DFT results

When Sc2AsS (#166) is calculated with r2SCAN, the volume is 19 Å³/atom.
When Mn3N2 (manganese nitride) (#139) is calculated with HSE06, the theoretical band gap is 0.0 eV.
We ran mBEEF on WSn2S2Se4 (#156) (external pressure of 3 GPa) and found that its reflectance at 589 nm is 24.13 %, its refractive index at 589 nm is 2.861, its extinction coefficient at 589 nm is 0.420, its refractive index at 193 nm is 2.290 and its extinction coefficient at 193 nm is 2.415.
When MgLu2HfO6 (magnesium lutetium hafnium oxide) (#146) is calculated with MS0, the median energy of the optical transitions is 9.944 eV.
We ran LDA on Li2Ga2SiS6 (#9) and found that its electron effective mass is 0.44 m_e.
We ran r2SCAN on ordered Cd0.75Hg0.25Se (#25) and found that its formation energy is -0.6 eV/atom.
When CH8N4O4Te (#2) ((100)-plane biaxial strain: +2%, cell clamped out of plane) is calculated with HSE06+D3(BJ), the theoretical band gap is 4.6 eV.
We ran PBEsol on CoIn3 (P42/mnm) (+0.75% uniaxial strain along [110]) (remark: doubtful: the average over energy may be far from the value at the Fermi level itself, and can even change the other way) and found that its density of states within about 0.4 eV of the Fermi level is 0.433 states/eV per atom.